Within PBEsol, rock-salt zirconium(IV) carbide (remark: doubtful) is found to have a ⟨d_NN⟩ of 2.336 Å.
Within PBEsol, Al2GaYN4 (P-42m) (+3.6% shear strain between [110] and [001]) is found to have a ⟨d_NN⟩ of 1.963 Å, a shortest Al–neighbor distance in the first coordination shell of 1.922 Å and a maximum distance from Al to its first-shell neighbors of 1.939 Å.
GaAl6PAs6 (Imm2) (+3% shear strain between [010] and [100]) was studied in PBE, where its ⟨d_NN⟩ equals 2.464 Å, its shortest Al–neighbor distance in the first coordination shell equals 2.417 Å and its maximum distance from Al to its first-shell neighbors equals 2.478 Å.
TaSi2C3 (P3m1) (-2.4% biaxial strain in the (0001) plane, other dimensions held) was studied in r2SCAN, where its ⟨d_NN⟩ equals 1.913 Å, its shortest Ta–neighbor distance in the first coordination shell equals 2.017 Å and its maximum distance from Ta to its first-shell neighbors equals 2.138 Å.
ordered Cd0.5Hg0.5Se (P-4m2) (-4.5% biaxial strain in the (001) plane, other dimensions held) was studied in PBE, where its ⟨d_NN⟩ equals 2.614 Å, its shortest Se–neighbor distance in the first coordination shell equals 2.608 Å and its maximum distance from Se to its first-shell neighbors equals 2.632 Å.
Within PBE, ordered Ta0.5Nb0.5 (P4/nmm) (-3% biaxial strain in the (001) plane, other dimensions held) is found to have a ⟨d_NN⟩ of 2.809 Å, a shortest Ta–neighbor distance in the first coordination shell of 2.812 Å and a maximum distance from Ta to its first-shell neighbors of 2.822 Å.
Within r2SCAN, a two-dimensional structure of dithallium oxide (Tl2O) (+3% biaxial strain in its plane) is found to have a ⟨d_NN⟩ of 2.566 Å, a height difference Δz between the highest and lowest atoms of 2.966 Å, a shortest Tl–neighbor distance in the first coordination shell of 2.566 Å and a maximum distance from Tl to its first-shell neighbors of 2.566 Å.
Within PBE, ordered AlAs0.75Sb0.25 (Cm) (+1% biaxial strain in the (010) plane, other dimensions held) is found to have a ⟨d_NN⟩ of 2.522 Å, a shortest As–neighbor distance in the first coordination shell of 2.483 Å and a maximum distance from As to its first-shell neighbors of 2.546 Å.
A sheet of WSO6 was studied in PBEsol, where its ⟨d_NN⟩ equals 1.650 Å, its height difference Δz between the highest and lowest atoms equals 7.853 Å, its lattice constant a equals 3.117 Å, its unit-cell edge length b equals 3.919 Å and its avg. NN distance at the S site (5 neighbors) equals 1.926 Å.
HfO2 (Pca21) (+1.5% biaxial strain in the (001) plane, other dimensions held) was studied in PBEsol, where its ⟨d_NN⟩ equals 2.083 Å, its shortest O–neighbor distance in the first coordination shell equals 2.057 Å and its maximum distance from O to its first-shell neighbors equals 2.280 Å.
Within r2SCAN, Al2CoRu (P4/mmm) (+2.25% shear strain between [110] and [001]) is found to have a ⟨d_NN⟩ of 2.481 Å, a shortest Co–neighbor distance in the first coordination shell of 2.466 Å and a maximum distance from Co to its first-shell neighbors of 2.527 Å.
Within PBE, a two-dimensional structure of W2TaS5Se is found to have a ⟨d_NN⟩ of 2.440 Å, a height difference Δz between the highest and lowest atoms of 3.312 Å, a lattice constant a of 3.274 Å, a unit-cell edge length b of 17.00 Å and an avg. NN distance at the Ta site (6 neighbors) of 2.504 Å.
Within PBE, Te2MoO9 (P4/mmm) (on the lattice of W2MoO9) is found to have a ⟨d_NN⟩ of 1.908 Å and an avg. NN distance at the Te site (6 neighbors) of 1.914 Å.
W7Ta (P2/m) (-2.25% uniaxial strain along [001], other dimensions held) was studied in PBEsol, where its ⟨d_NN⟩ equals 2.692 Å, its shortest Ta–neighbor distance in the first coordination shell equals 2.693 Å and its maximum distance from Ta to its first-shell neighbors equals 2.746 Å.
A two-dimensional structure of GaSbSe3 was studied in PBEsol, where its ⟨d_NN⟩ equals 2.665 Å, its height difference Δz between the highest and lowest atoms equals 6.402 Å, its lattice constant a equals 3.849 Å and its avg. NN distance at the Ga site (6 neighbors) equals 2.657 Å.
Within PBE, ordered Hf0.25Zr0.75O2 (P-4m2) (+1.5% biaxial strain in the (001) plane, other dimensions held) is found to have a ⟨d_NN⟩ of 2.089 Å, a shortest O–neighbor distance in the first coordination shell of 2.086 Å and a maximum distance from O to its first-shell neighbors of 2.092 Å.
Au3RbS2 (C2/m) (-2.25% uniaxial strain along [010], other dimensions held) was studied in r2SCAN, where its ⟨d_NN⟩ equals 2.472 Å, its shortest S–neighbor distance in the first coordination shell equals 2.296 Å and its maximum distance from S to its first-shell neighbors equals 2.318 Å.
cubic caesium lead fluoride (+1.5% biaxial strain in the (001) plane, other dimensions held) was studied in PBEsol, where its ⟨d_NN⟩ equals 2.620 Å, its shortest F–neighbor distance in the first coordination shell equals 2.402 Å and its maximum distance from F to its first-shell neighbors equals 2.438 Å.
Within PBE, PbZrSrBaO6 (Pmm2) (on the lattice of BaSrTiPbO6) is found to have a ⟨d_NN⟩ of 2.187 Å and an avg. NN distance at the Zr site (5 neighbors) of 2.025 Å.
Within rVV10, Ge2SbScTe5 (P3m1) (on the lattice of Ge2SbAlTe5) is found to have a ⟨d_NN⟩ of 2.947 Å and an avg. NN distance at the Sc site (6 neighbors) of 2.965 Å.
Within PBE, Ni3TaTi2Ge3 (Amm2) (on the lattice of Ti2TaPd3Ge3) is found to have a ⟨d_NN⟩ of 2.582 Å and an average distance from the Ni site to its first coordination shell of 2.784 Å.
Within PBEsol, InCuAgNi (Pmmm) (on the lattice of PtAgCuIn) is found to have a ⟨d_NN⟩ of 2.772 Å and an avg. NN distance at the Ni site (12 neighbors) of 2.814 Å.
Within r²SCAN+D3(BJ), HgPbTe2 (P3m1) is found to have a ⟨d_NN⟩ of 2.893 Å, a lattice constant a of 4.582 Å, a c lattice constant of 16.86 Å and an avg. NN distance at the Te site (3 neighbors) of 2.893 Å.
Ge3Si7 (R3m) (+2% biaxial strain in the (0001) plane, other dimensions held) was studied in PBEsol, where its ⟨d_NN⟩ equals 2.389 Å, its shortest Ge–neighbor distance in the first coordination shell equals 2.414 Å and its maximum distance from Ge to its first-shell neighbors equals 2.467 Å.
Within PBEsol, Cu3Ru (C2/m) (on the lattice of CoCu3) is found to have a ⟨d_NN⟩ of 2.456 Å and an avg. NN distance at the Ru site (12 neighbors) of 2.510 Å.
A sheet of VHfS2Se2 (+0.5% biaxial strain in its plane) was studied in PBE, where its ⟨d_NN⟩ equals 2.486 Å, its height difference Δz between the highest and lowest atoms equals 3.302 Å and its shortest V–neighbor distance in the first coordination shell equals 2.416 Å.
Within PBE, a sheet of P (+1.6% biaxial strain in its plane) is found to have a ⟨d_NN⟩ of 2.237 Å, a height difference Δz between the highest and lowest atoms of 2.088 Å, a shortest P–neighbor distance in the first coordination shell of 2.237 Å and a maximum distance from P to its first-shell neighbors of 2.260 Å.
Within PBEsol, a sheet of NbTe2 is found to have a ⟨d_NN⟩ of 2.781 Å, a height difference Δz between the highest and lowest atoms of 3.684 Å, a lattice constant a of 3.609 Å and an avg. NN distance at the Nb site (6 neighbors) of 2.781 Å.
zinc tungsten oxide (ZnWO4) (P2/c) (+1% biaxial strain in the (001) plane, other dimensions held) was studied in PBE, where its ⟨d_NN⟩ equals 1.896 Å, its shortest W–neighbor distance in the first coordination shell equals 1.815 Å and its maximum distance from W to its first-shell neighbors equals 2.165 Å.
Within PBE, NiCoRuSi6 (P3m1) (+5.4% shear strain between [1-100] and [11-20]) is found to have a ⟨d_NN⟩ of 2.325 Å, a shortest Ru–neighbor distance in the first coordination shell of 2.397 Å and a maximum distance from Ru to its first-shell neighbors of 2.509 Å.
Within PBEsol, SnSe2 (Fd-3m) (on the lattice of SnS2) is found to have a ⟨d_NN⟩ of 2.666 Å and an avg. NN distance at the Se site (3 neighbors) of 2.666 Å.
Within r2SCAN, a two-dimensional structure of SnHfSe2Te2 (on the lattice of HfTiSe2Te2) is found to have a ⟨d_NN⟩ of 2.712 Å, a height difference Δz between the highest and lowest atoms of 3.522 Å and an avg. NN distance at the Sn site (6 neighbors) of 2.823 Å.